DFT results

With PET-MAD-S 1.6+D3(BJ) (machine-learned potential), we obtain for HgPSe3 (space group C2/m) (+2% biaxial strain in the (001) plane) a total energy per atom referenced to zero strain of 5.019 meV per atom and an average of the two in-plane principal stresses (tension taken as positive) of 1.548 GPa.
With PBEsol, we obtain for TiTaGe2 (space group Cmmm) (at 5 GPa) a calculated band gap of 0.00 eV.